Calculated properties

We ran HISS on a vacant O site with 2 additional H near the a-SiO2/a-InGaZnO4 interface (model #2) (6.6 angstroms inside the InGaZnO4 (amorphous) from interface 1) (remark: one site in one model; a nearby site is lower; a lower state of another sort isn't counted; a lower structure may be missing; the passivant doesn't stay bonded at the defect; includes a wider rearrangement of the stack; an unsure charge correction; not checked against measurements) and found that its passivation energy gain relative to 2 free H atoms (positive = bound), for the Fermi level at E_V in a-InGaZnO4 is 15.57 eV and its energy required to remove 2 H as free atoms, with E_F at the mid-gap of amorphous InGaZnO4 is 12.01 eV.